According to RPBE, O diffusion along the Σ17 (410)[001] symmetric tilt grain boundary in fcc Cu (remark: the same calculation in r2SCAN missed its lab check) has a segregation energy referenced to the solute's lowest-energy site in bulk Cu (negative values favor segregation) of -1.10 eV.